tetragonal Ga3RhCa (space group I4mm) by DFT-PBEsol -> stiffness matrix element C33 131.9 GPa, stiffness matrix element C44 26.58 GPa, polarization-averaged intraband plasma energy 5.717 eV, bare in-plane plasma frequency ωp,ab 5.890 eV, bare c-axis plasma frequency ωp,c 5.354 eV, direction-averaged ρλ 10.43 10⁻¹⁶ Ω m²
rhombohedral SnCu2Ca (space group R-3m) by hybrid DFT (HSE06) -> stiffness matrix element C33 53.61 GPa, stiffness matrix element C44 18.65 GPa, Poisson's ratio (Hill) 0.259, longitudinal acoustic velocity (polycrystalline average) 3.973 km/s, S-wave velocity of the polycrystalline material 2.265 km/s, Debye characteristic temperature from elastic data 271.0 K
trigonal SnGe8Si3 (space group P3m1) by hybrid DFT (HSE06) -> stiffness matrix element C33 179.4 GPa, stiffness matrix element C44 44.16 GPa, Poisson's ratio (Hill) 0.205, Vickers hardness (empirical model) 8.213 GPa, longitudinal acoustic velocity (polycrystalline average) 5.585 km/s, S-wave velocity of the polycrystalline material 3.402 km/s
tetragonal Ru5TiSi4 (space group P4/mmm) by DFT-PBEsol -> stiffness matrix element C33 489.6 GPa, stiffness matrix element C44 83.98 GPa, Poisson's ratio (Hill) 0.312, longitudinal acoustic velocity (polycrystalline average) 6.942 km/s, S-wave velocity of the polycrystalline material 3.628 km/s, Debye characteristic temperature from elastic data 518.1 K
hexagonal Al3Cu2Sr (space group P6/mmm) by hybrid DFT (HSE06) -> stiffness matrix element C33 144.7 GPa, stiffness matrix element C44 65.28 GPa, Poisson's ratio (Hill) 0.200, longitudinal acoustic velocity (polycrystalline average) 5.806 km/s, S-wave velocity of the polycrystalline material 3.554 km/s, Debye characteristic temperature from elastic data 444.1 K
Sn4GeTe5 (space group R-3m) by GAM -> stiffness matrix element C33 54.27 GPa, stiffness matrix element C44 29.87 GPa, Poisson's ratio (Hill) 0.197, longitudinal acoustic velocity (polycrystalline average) 3.317 km/s, S-wave velocity of the polycrystalline material 2.038 km/s, Debye characteristic temperature from elastic data 204.7 K [measured: Sn0.8Ge0.2Te (alloy, NaCl type, Fm-3m): Debye temperature = 130 K (powder, effective value for Sn atoms, cubic phase, p-type, Mössbauer recoilless fraction)]
rhombohedral PbGeSi3 (space group R3m) by DFT-PBEsol -> stiffness matrix element C33 119.0 GPa, stiffness matrix element C44 32.08 GPa, Poisson's ratio (Hill) 0.280, longitudinal acoustic velocity (polycrystalline average) 4.610 km/s, S-wave velocity of the polycrystalline material 2.547 km/s, Debye characteristic temperature from elastic data 293.1 K
tetragonal AuZrGe2 (space group P4/nmm) by DFT-PBEsol -> stiffness matrix element C33 182.4 GPa, stiffness matrix element C44 64.36 GPa, Poisson's ratio (Hill) 0.303, longitudinal acoustic velocity (polycrystalline average) 4.529 km/s, S-wave velocity of the polycrystalline material 2.410 km/s, Debye characteristic temperature from elastic data 307.8 K
trigonal GaSi2HS (space group P3m1) by rev-vdW-DF2 -> stiffness matrix element C33 23.86 GPa, stiffness matrix element C44 12.58 GPa, Poisson's ratio (Hill) 0.209
Zr3Au3Cu2 (space group P-62m) by DFT-PBEsol -> stiffness matrix element C33 163.7 GPa, stiffness matrix element C44 60.86 GPa, Poisson's ratio (Hill) 0.349, longitudinal acoustic velocity (polycrystalline average) 4.278 km/s, S-wave velocity of the polycrystalline material 2.062 km/s, Debye characteristic temperature from elastic data 265.6 K
tetragonal Ir2MoTiY (space group I-4m2) by DFT-PBEsol -> stiffness matrix element C33 259.5 GPa, stiffness matrix element C44 54.66 GPa, polarization-averaged intraband plasma energy 3.773 eV, bare in-plane plasma frequency ωp,ab 4.083 eV, bare c-axis plasma frequency ωp,c 3.061 eV, direction-averaged ρλ 13.67 10⁻¹⁶ Ω m²
trigonal FeInCaF6 (space group P312) by DFT (r2SCAN) -> stiffness matrix element C33 22.91 GPa, stiffness matrix element C44 9.48 GPa, largest local spin magnetic moment μ_spin 4.157 Bohr magnetons, Poisson's ratio (Hill) 0.365, longitudinal acoustic velocity (polycrystalline average) 3.491 km/s, S-wave velocity of the polycrystalline material 1.610 km/s
tetragonal AlGaPN (space group P-4m2) by DFT-PBEsol -> stiffness matrix element C33 167.9 GPa, stiffness matrix element C44 83.64 GPa, Poisson's ratio (Hill) 0.278, Vickers hardness (empirical model) 9.581 GPa, longitudinal acoustic velocity (polycrystalline average) 7.274 km/s, S-wave velocity of the polycrystalline material 4.032 km/s
InAlBSb3 (space group P3m1) by DFT (LDA) -> stiffness matrix element C33 140.2 GPa, stiffness matrix element C44 28.06 GPa, Poisson's ratio (Hill) 0.282, Vickers hardness (empirical model) 4.559 GPa, longitudinal acoustic velocity (polycrystalline average) 4.272 km/s, S-wave velocity of the polycrystalline material 2.355 km/s
tetragonal In3Sc2La (space group P4/mmm) by DFT-PBEsol -> stiffness matrix element C33 90.38 GPa, stiffness matrix element C44 56.33 GPa, Poisson's ratio (Hill) 0.316
rhombohedral SnKBr3 (space group R3c) by vdW-DF-cx -> stiffness matrix element C33 17.25 GPa, stiffness matrix element C44 4.94 GPa, highest phonon frequency at q = 0 for the cell used in the calculation 149.6 cm⁻¹, Poisson's ratio (Hill) 0.410, longitudinal acoustic velocity (polycrystalline average) 2.594 km/s, S-wave velocity of the polycrystalline material 1.011 km/s
tetragonal Au4Ti (space group I4/mmm) by DFT (r2SCAN) (remark: doubtful: it relaxed to a cell whose proportions differ from the given one's by over 8%) -> stiffness matrix element C33 166.8 GPa, stiffness matrix element C44 64.51 GPa, Poisson's ratio (Hill) 0.414, longitudinal acoustic velocity (polycrystalline average) 3.276 km/s, S-wave velocity of the polycrystalline material 1.252 km/s, Debye characteristic temperature from elastic data 159.8 K
trigonal Ir2Si3 (space group P-3m1) by hybrid DFT (HSE06) -> stiffness matrix element C33 319.4 GPa, stiffness matrix element C44 76.03 GPa, Poisson's ratio (Hill) 0.378, longitudinal acoustic velocity (polycrystalline average) 5.368 km/s, S-wave velocity of the polycrystalline material 2.378 km/s, Debye characteristic temperature from elastic data 328.8 K
tetragonal AlV5 (space group P4/mmm) by DFT-PBEsol -> stiffness matrix element C33 251.8 GPa, stiffness matrix element C44 19.94 GPa, Poisson's ratio (Hill) 0.386, longitudinal acoustic velocity (polycrystalline average) 6.306 km/s, S-wave velocity of the polycrystalline material 2.714 km/s, Debye characteristic temperature from elastic data 385.1 K
tetragonal ZnCu2Pd2 (space group I4/mmm) by DFT-PBEsol -> stiffness matrix element C33 193.9 GPa, stiffness matrix element C44 103.6 GPa, Poisson's ratio (Hill) 0.350, longitudinal acoustic velocity (polycrystalline average) 4.922 km/s, S-wave velocity of the polycrystalline material 2.366 km/s, Debye characteristic temperature from elastic data 337.5 K
tetragonal PbW4La2SiGe2C2 (space group I4mm) by hybrid DFT (HSE06) -> stiffness matrix element C33 248.8 GPa, stiffness matrix element C44 80.24 GPa, highest phonon frequency at q = 0 for the cell used in the calculation 726.2 cm⁻¹, Poisson's ratio (Hill) 0.248, longitudinal acoustic velocity (polycrystalline average) 5.225 km/s, S-wave velocity of the polycrystalline material 3.026 km/s
CsKSbF6 (space group P3m1) by DFT (r2SCAN) -> stiffness matrix element C33 30.80 GPa, stiffness matrix element C44 13.76 GPa, Poisson's ratio (Hill) 0.320, longitudinal acoustic velocity (polycrystalline average) 3.096 km/s, S-wave velocity of the polycrystalline material 1.594 km/s, Debye characteristic temperature from elastic data 204.1 K
rhombohedral TiHf2Te6 (space group R-3) by rVV10 -> stiffness matrix element C33 40.70 GPa, stiffness matrix element C44 14.13 GPa, Poisson's ratio (Hill) 0.243
rhombohedral CoCr3Nb2 (space group R-3m) by DFT (r2SCAN) -> stiffness matrix element C33 386.7 GPa, stiffness matrix element C44 59.40 GPa, Poisson's ratio (Hill) 0.372, longitudinal acoustic velocity (polycrystalline average) 6.325 km/s, S-wave velocity of the polycrystalline material 2.852 km/s, Debye characteristic temperature from elastic data 403.3 K
trigonal Sr2H3Br (space group P-3m1) by DFT-PBEsol -> stiffness matrix element C33 67.39 GPa, stiffness matrix element C44 25.69 GPa, Poisson's ratio (Hill) 0.238, longitudinal acoustic velocity (polycrystalline average) 4.178 km/s, S-wave velocity of the polycrystalline material 2.449 km/s, Debye characteristic temperature from elastic data 312.5 K
NaCaBN2 (space group I-4m2) by N12 -> stiffness matrix element C33 78.28 GPa, stiffness matrix element C44 3.10 GPa, Poisson's ratio (Hill) 0.409
rhombohedral Sn2Cd3MgO8 (space group R-3m) by DFT-PBEsol -> stiffness matrix element C33 227.0 GPa, stiffness matrix element C44 38.31 GPa, Poisson's ratio (Hill) 0.365, longitudinal acoustic velocity (polycrystalline average) 5.501 km/s, S-wave velocity of the polycrystalline material 2.533 km/s, Debye characteristic temperature from elastic data 359.6 K
KNa3Pt2H4 (space group P-4m2) by WC -> stiffness matrix element C33 29.30 GPa, stiffness matrix element C44 4.63 GPa, Poisson's ratio (Hill) 0.333, longitudinal acoustic velocity (polycrystalline average) 2.720 km/s, S-wave velocity of the polycrystalline material 1.360 km/s, Debye characteristic temperature from elastic data 172.3 K
tetragonal Hf3Ba4O10 (space group I4/mmm) by DFT-PBEsol -> stiffness matrix element C33 257.6 GPa, stiffness matrix element C44 61.88 GPa, Poisson's ratio (Hill) 0.264, longitudinal acoustic velocity (polycrystalline average) 5.599 km/s, S-wave velocity of the polycrystalline material 3.173 km/s, Debye characteristic temperature from elastic data 424.0 K
rhombohedral Pt3Te2 (space group R32) by DFT-PBEsol -> stiffness matrix element C33 191.4 GPa, stiffness matrix element C44 31.07 GPa, polarization-averaged intraband plasma energy 3.631 eV, bare in-plane plasma frequency ωp,ab 3.615 eV, bare c-axis plasma frequency ωp,c 3.662 eV, direction-averaged ρλ 23.06 10⁻¹⁶ Ω m²
trigonal ScCaAgF6 (space group P3) by vdW-DF2 -> stiffness matrix element C33 139.5 GPa, stiffness matrix element C44 40.99 GPa, Poisson's ratio (Hill) 0.330, longitudinal acoustic velocity (polycrystalline average) 5.565 km/s, S-wave velocity of the polycrystalline material 2.803 km/s, Debye characteristic temperature from elastic data 400.9 K
trigonal MoHfN2 (space group P312) by DFT-PBEsol -> stiffness matrix element C33 744.2 GPa, stiffness matrix element C44 245.4 GPa, Poisson's ratio (Hill) 0.247, longitudinal acoustic velocity (polycrystalline average) 6.956 km/s, S-wave velocity of the polycrystalline material 4.033 km/s, Debye characteristic temperature from elastic data 604.9 K